Simulation summary

Crystal, Space group, Functional, Remark, Result
Y3Lu3Ta2O14, C2, MACE-MPA-0 (machine-learned potential), -, lowest Γ-point phonon frequency excluding acoustic modes (imaginary reported as negative) 62.15 1/cm
monoclinic Li2Ga2Se3Te, C2, r2SCAN meta-GGA, -, lowest Γ-point phonon frequency excluding acoustic modes (imaginary reported as negative) 66.85 1/cm
tetragonal PbAl2S4, I422, vdW-DF2, -, lowest Γ-point phonon frequency excluding acoustic modes (imaginary reported as negative) -34.12 1/cm
rhombohedral Y2TeS, R3m, HSE06 hybrid DFT, -, lowest Γ-point phonon frequency excluding acoustic modes (imaginary reported as negative) 125.7 1/cm
trigonal Mn2SeTe, P3m1, MACE-MPA-0 (machine-learned potential), not the ground state, lowest Γ-point phonon frequency excluding acoustic modes (imaginary reported as negative) 38.94 1/cm
cubic sodium antimony hexafluoride, Fm-3m, DFT (PBEsol), -, lowest Γ-point phonon frequency excluding acoustic modes (imaginary reported as negative) -26.26 1/cm; average electronic part of the relative permittivity 1.744; static refractive index n(0) averaged over directions 1.321; optical birefringence (extraordinary minus ordinary) 0.000
monoclinic Fe2Co7Ni3, Cm, EAM (force field), -, lowest Γ-point phonon frequency excluding acoustic modes (imaginary reported as negative) 88.19 1/cm
tetragonal Ca2MgAuN, P4/mmm, DFT (PBEsol), -, lowest Γ-point phonon frequency excluding acoustic modes (imaginary reported as negative) 57.43 1/cm